Simulation summary

DFT (LDA) gives Fe substituting for Mo in 2H-MoS2 (space group P63/mmc) (1 in 8) a total magnetic moment per cell of 2 Bohr magnetons and a maximum spin magnetic moment on a single atom of 1.658 Bohr magnetons. vdW-DF gives W incorporated on the Ta sublattice (site 1 of 2) in LaO$_{8}$Ta$_{2}$Y (space group P2) (1 of 4 replaced) a total magnetic moment per cell of 1 Bohr magnetons and a maximum spin magnetic moment on a single atom of 0.670 Bohr magnetons. DFT-PBEsol predicts that Cl substituting for O in CrBO3 (space group R-3c) (8.33% Cl) has a total magnetic moment per cell of 13 Bohr magnetons and a maximum spin magnetic moment on a single atom of 3.215 Bohr magnetons. DFT (LDA) predicts that In incorporated on the Ge sublattice in Ge$_{3}$N$_{8}$Si$_{3}$ (space group R3) (1 of 6 replaced) (remark: doubtful) has a total magnetic moment per cell of 0.948 Bohr magnetons and a maximum spin magnetic moment on a single atom of 0.182 Bohr magnetons. DFT-PBE gives a neutral missing P atom (site 2 of 5) in Al$_{4}$GaP$_{5}$ (space group Cm) (simulation box of 30 atoms) (remark: doubtful) a total magnetic moment per cell of 0.375 Bohr magnetons and a maximum spin magnetic moment on a single atom of 0.045 Bohr magnetons. WC predicts that a neutral interstitial H atom in O$_{8}$Si$_{2}$TaY (space group I$\bar{4}$m2) (simulation box of 36 atoms) has a total magnetic moment per cell of 1 Bohr magnetons and a maximum spin magnetic moment on a single atom of 0.311 Bohr magnetons. DFT (r2SCAN) gives Zr incorporated on the Nb sublattice (site 1 of 2) in KLiNb$_{2}$O$_{6}$ (space group C2) (1 of 6 replaced) a total magnetic moment per cell of 1 Bohr magnetons and a maximum spin magnetic moment on a single atom of 0.431 Bohr magnetons. DFT (r2SCAN) gives In incorporated on the Ge sublattice in Ge$_{2}$LiN$_{3}$ (space group Cmc2$_{1}$) (1 of 12 replaced) a total magnetic moment per cell of 1 Bohr magnetons and a maximum spin magnetic moment on a single atom of 0.545 Bohr magnetons. PW91 predicts that N incorporated on the O sublattice (site 3 of 4) in CuGaO$_{8}$W$_{2}$ (space group P2) (doped with 12.5% nitrogen) has a total magnetic moment per cell of 1 Bohr magnetons and a maximum spin magnetic moment on a single atom of 0.551 Bohr magnetons. DFT-PBEsol predicts that Co incorporated on the Si sublattice (next to 4 Sn) in GeSi$_{3}$Sn$_{2}$ (space group Imm2) (1 of 15 replaced) (remark: doubtful: the moment doesn't fit the electron count, so bands are partly filled on this k-mesh) has a total magnetic moment per cell of 0.749 Bohr magnetons and a maximum spin magnetic moment on a single atom of 0.577 Bohr magnetons. DFT-PBEsol predicts that Cd incorporated on the Ga sublattice in AlCu$_{2}$GaO$_{4}$ (space group P$\bar{3}$m1) (1 of 4 replaced) has a total magnetic moment per cell of 1.004 Bohr magnetons and a maximum spin magnetic moment on a single atom of 0.089 Bohr magnetons. PBEsol+U gives Nb substituting for Ti in TiSiO4 (space group C2) (1 in 6) a total magnetic moment per cell of 1 Bohr magnetons and a maximum spin magnetic moment on a single atom of 0.466 Bohr magnetons. DFT-PBE predicts that P incorporated on the O sublattice in tetragonal zirconium dioxide (1 of 16 replaced) (remark: doubtful) has a total magnetic moment per cell of 1 Bohr magnetons and a maximum spin magnetic moment on a single atom of 0.491 Bohr magnetons. DFT-PBEsol predicts that P incorporated on the S sublattice (site 1 of 2) in Mg$_{4}$S$_{2}$SeTe (space group Imma) (1 of 8 replaced) (remark: doubtful) has a total magnetic moment per cell of 0.178 Bohr magnetons and a maximum spin magnetic moment on a single atom of 0.024 Bohr magnetons. DFT-PBE gives a neutral missing Ca atom in cesium calcium chloride (space group Cmmm) (biaxially strained by -1.5% in the (110) plane (ordered-cell indices), supercell of 30 atoms) a total magnetic moment per cell of 2 Bohr magnetons and a maximum spin magnetic moment on a single atom of 0.210 Bohr magnetons. DFT-PBE gives Ge substituting for As in zinc-blende InAs (space group F-43m) (25% Ge) (remark: doubtful) a total magnetic moment per cell of 0.402 Bohr magnetons and a maximum spin magnetic moment on a single atom of 0.068 Bohr magnetons. DFT-PBE predicts that Mg substituting for Fe in Fe2TeSO8F2 (space group C2) (1 in 4) has a total magnetic moment per cell of 4 Bohr magnetons and a maximum spin magnetic moment on a single atom of 4.136 Bohr magnetons. hybrid DFT (HSE06) predicts that Pb incorporated on the Ga sublattice in GaInSe$_{2}$ (space group R3m) (doped with 14.3% lead) has a total magnetic moment per cell of 1 Bohr magnetons and a maximum spin magnetic moment on a single atom of 0.122 Bohr magnetons. rev-vdW-DF2 gives the neutral Ge self-interstitial in Ge$_{2}$InSbSe$_{5}$ (space group P3m1) (simulation box of 36 atoms) (remark: doubtful) a total magnetic moment per cell of 0.361 Bohr magnetons and a maximum spin magnetic moment on a single atom of 0.044 Bohr magnetons. DFT (r2SCAN) predicts that a neutral missing Zr atom (site 2 of 2) in GeO$_{8}$SiZr$_{2}$ (space group Cmm2) (simulation box of 24 atoms) has a total magnetic moment per cell of 4 Bohr magnetons and a maximum spin magnetic moment on a single atom of 0.593 Bohr magnetons. PBEsol0 predicts that Fe incorporated on the Mo sublattice in 2H-molybdenum diselenide (space group P6$_{3}$/mmc) (1 of 8 replaced) has a total magnetic moment per cell of 2 Bohr magnetons and a maximum spin magnetic moment on a single atom of 3.060 Bohr magnetons. DFT (LDA) predicts that a neutral missing Mg atom (site 3 of 3) in Mg$_{7}$O$_{8}$Zn (space group Cmmm) (simulation box of 32 atoms) (remark: doubtful: the moment doesn't fit the electron count, so bands are partly filled on this k-mesh) has a total magnetic moment per cell of 1.277 Bohr magnetons and a maximum spin magnetic moment on a single atom of 0.151 Bohr magnetons. DFT-PBEsol gives F incorporated on the O sublattice (site 2 of 3) in O$_{8}$Si$_{3}$Ti (space group Immm) (1 of 24 replaced) a total magnetic moment per cell of 1 Bohr magnetons and a maximum spin magnetic moment on a single atom of 0.283 Bohr magnetons. revTPSS predicts that C incorporated on the N sublattice (site 1 of 2) in beta-silicon nitride (1 of 16 replaced) has a total magnetic moment per cell of 1 Bohr magnetons and a maximum spin magnetic moment on a single atom of 0.358 Bohr magnetons. DFT (r2SCAN) predicts that a neutral missing B atom (next to 5 B and 1 C) in rhombohedral boron carbide (simulation box of 60 atoms) has a total magnetic moment per cell of 1 Bohr magnetons and a maximum spin magnetic moment on a single atom of 0.094 Bohr magnetons. DFT-PBE predicts that Al incorporated on the Zn sublattice (4-fold site) in zinc orthotitanate (space group P4$_{1}$22) (1 of 8 replaced) (remark: doubtful) has a total magnetic moment per cell of 0.927 Bohr magnetons and a maximum spin magnetic moment on a single atom of 0.324 Bohr magnetons. PBE+D3(BJ) predicts that a neutral missing Mo atom in MoS$_{4}$V (space group P$\bar{6}$m2) (simulation box of 24 atoms) (remark: doubtful) has a total magnetic moment per cell of 2.314 Bohr magnetons. DFT (r2SCAN) gives Sr incorporated on the Ba sublattice in Ba$_{2}$LiO$_{6}$Os (space group Fm$\bar{3}$m) (doped with 25% strontium) a total magnetic moment per cell of 1.999 Bohr magnetons and a maximum spin magnetic moment on a single atom of 0.715 Bohr magnetons. rSCAN gives W substituting for Ta in ScTaO4 (space group Cmmm) (under -3% of biaxial strain in the (100) plane ({110} on the underlying tetragonal axes), 1 in 4) (remark: doubtful) a total magnetic moment per cell of 1 Bohr magnetons and a maximum spin magnetic moment on a single atom of 0.754 Bohr magnetons. DFT (r2SCAN) predicts that a neutral F vacancy in K2NaAlF6 (space group Fm-3m) (40-atom cell) has a total magnetic moment per cell of 1 Bohr magnetons and a maximum spin magnetic moment on a single atom of 0.090 Bohr magnetons. DFT-PBEsol predicts that Ge incorporated on the Sb sublattice in KMgSb (space group P6$_{3}$mc) (1 of 8 replaced) (remark: doubtful: the moment doesn't fit the electron count, so bands are partly filled on this k-mesh) has a total magnetic moment per cell of 0.557 Bohr magnetons and a maximum spin magnetic moment on a single atom of 0.128 Bohr magnetons. DFT-PBEsol predicts that Te incorporated on the Cl sublattice (site 2 of 3) in BrCl$_{5}$Li$_{6}$ (space group P2/m) (1 of 10 replaced) (remark: doubtful: the moment doesn't fit the electron count, so bands are partly filled on this k-mesh) has a total magnetic moment per cell of 0.777 Bohr magnetons and a maximum spin magnetic moment on a single atom of 0.316 Bohr magnetons.